Calculated properties

amorphous Sn25.8Ga9.1O65.2 | r2SCAN+rVV10 (remark: a learned potential made the glass) | density 6.419 g/cm³ | Young's modulus 144 GPa | mean coordination of the cations 5.70 | mean bond length 2.037 Å | formation energy -1.80 eV/atom
amorphous Si21.2Ge10.2P1.7O66.9 | r2SCAN+rVV10 (remark: a learned potential made the glass) | density 2.707 g/cm³ | Young's modulus 60.3 GPa | mean coordination of the cations 4.01 | mean bond length 1.658 Å | formation energy -2.54 eV/atom
amorphous In75Hf20Ga5 oxide | r2SCAN+rVV10 (remark: a learned potential made the glass) | density 7.392 g/cm³ | Young's modulus 119 GPa | mean coordination of the cations 5.74 | mean bond length 2.137 Å | formation energy -2.24 eV/atom
amorphous Al23.5La19.2O44.2N13.2 | r2SCAN+rVV10 (remark: a learned potential made the glass) | density 4.893 g/cm³ | Young's modulus 104 GPa | mean coordination of the cations 5.23 | mean bond length 2.213 Å | formation energy -2.96 eV/atom
amorphous Ti22Ta4.6Al3.9Nb2.3O67.2 | r2SCAN+rVV10 (remark: a learned potential made the glass) | density 4.713 g/cm³ | Young's modulus 127 GPa | mean coordination of the cations 5.64 | mean bond length 1.944 Å | formation energy -3.20 eV/atom
amorphous tungsten-copper-hafnium-boron (61 at.% W, 15 at.% Cu, 10 at.% Hf and 14 at.% B) | DFT-r2SCAN (remark: a learned potential made the glass) | density 15.78 g/cm³ | mean coordination 12.1 | mean bond length 2.760 Å | formation energy 0.231 eV/atom
amorphous Co62Ta20B18 | DFT-r2SCAN (remark: a learned potential made the glass) | density 11.12 g/cm³ | mean coordination 12.0 | mean bond length 2.504 Å | formation energy -0.0515 eV/atom
amorphous In17.7Zn12.1Hf8.1Sn2.4O59.7 | r2SCAN+rVV10 (remark: a learned potential made the glass) | density 7.142 g/cm³ | Young's modulus 112 GPa | mean coordination of the cations 5.40 | mean bond length 2.103 Å | formation energy -2.17 eV/atom
amorphous Sn17.9In10.2Si7O65 | r2SCAN+rVV10 (remark: a learned potential made the glass) | density 5.788 g/cm³ | Young's modulus 107 GPa | mean coordination of the cations 5.34 | mean bond length 2.025 Å | formation energy -1.99 eV/atom
amorphous iron-aluminum-boron (70 at.% Fe, 18 at.% Al and 12 at.% B) | DFT-r2SCAN (remark: a learned potential made the glass) | density 6.493 g/cm³ | mean coordination 12.1 | mean bond length 2.532 Å | formation energy -0.0214 eV/atom
amorphous Si24.8Mg19.5O29N26.7 | r2SCAN+rVV10 (remark: a learned potential made the glass) | density 2.894 g/cm³ | Young's modulus 152 GPa | mean coordination of the cations 4.33 | mean bond length 1.885 Å | formation energy -2.07 eV/atom
amorphous Ga20.2Hf10.6Sn5.9O63.3 | r2SCAN+rVV10 (remark: a learned potential made the glass) | density 6.792 g/cm³ | Young's modulus 126 GPa | mean coordination of the cations 5.25 | mean bond length 1.996 Å | formation energy -2.49 eV/atom
amorphous Si23.3P5.5Ti3.6O67.6 | r2SCAN+rVV10 (remark: a learned potential made the glass) | density 2.392 g/cm³ | Young's modulus 60.4 GPa | mean coordination of the cations 4.07 | mean bond length 1.636 Å | formation energy -2.85 eV/atom
amorphous germanium-tellurium-selenium (24 at.% Ge, 40 at.% Te and 36 at.% Se) | r2SCAN+rVV10 (remark: a learned potential made the glass) | density 4.857 g/cm³ | Young's modulus 17.1 GPa | mean coordination 2.52 | mean bond length 2.531 Å | formation energy -0.0590 eV/atom
amorphous Si27.9Al4.5B2.1O65.6 | r2SCAN+rVV10 (remark: a learned potential made the glass) | density 2.214 g/cm³ | Young's modulus 64.9 GPa | mean coordination of the cations 3.94 | mean bond length 1.621 Å | formation energy -2.96 eV/atom
amorphous iron-cobalt-zirconium-boron (46 at.% Fe, 26 at.% Co, 12 at.% Zr and 16 at.% B) | DFT-r2SCAN (remark: a learned potential made the glass) | density 7.532 g/cm³ | mean coordination 12.1 | mean bond length 2.562 Å | formation energy -0.0439 eV/atom
amorphous Hf13.8Ta11.3Ti6.3O68.6 | r2SCAN+rVV10 (remark: a learned potential made the glass) | density 7.722 g/cm³ | Young's modulus 123 GPa | mean coordination of the cations 5.97 | mean bond length 2.028 Å | formation energy -3.36 eV/atom
amorphous Co65B22Zr13 | DFT-r2SCAN (remark: a learned potential made the glass) | density 7.897 g/cm³ | mean coordination 11.8 | mean bond length 2.488 Å | formation energy -0.103 eV/atom
amorphous Al20.5Ti13.3W2.2O64 | r2SCAN+rVV10 (remark: a learned potential made the glass) | density 3.869 g/cm³ | Young's modulus 130 GPa | mean coordination of the cations 5.06 | mean bond length 1.872 Å | formation energy -3.15 eV/atom
amorphous gallium-antimony-tellurium-selenium (17 at.% Ga, 27 at.% Sb, 50 at.% Te and 6 at.% Se) | r2SCAN+rVV10 (remark: a learned potential made the glass) | density 5.581 g/cm³ | Young's modulus 21.8 GPa | mean coordination 2.89 | mean bond length 2.761 Å | formation energy -0.142 eV/atom
amorphous Sn39In31Si30 oxide | r2SCAN+rVV10 (remark: a learned potential made the glass) | density 5.354 g/cm³ | Young's modulus 97.1 GPa | mean coordination of the cations 5.21 | mean bond length 1.996 Å | formation energy -2.10 eV/atom
amorphous Si71B29 oxide | r2SCAN+rVV10 (remark: a learned potential made the glass) | density 2.101 g/cm³ | Young's modulus 53.5 GPa | mean coordination of the cations 3.70 | mean bond length 1.561 Å | formation energy -2.86 eV/atom
amorphous Si27.8Al3.9Zn3.5O64.9 | r2SCAN+rVV10 (remark: a learned potential made the glass) | density 2.483 g/cm³ | Young's modulus 65.8 GPa | mean coordination of the cations 4.00 | mean bond length 1.671 Å | formation energy -2.87 eV/atom
amorphous Sn14.6Zn11.9In6.9Ge5O61.5 | r2SCAN+rVV10 (remark: a learned potential made the glass) | density 6.067 g/cm³ | Young's modulus 108 GPa | mean coordination of the cations 5.24 | mean bond length 2.036 Å | formation energy -1.72 eV/atom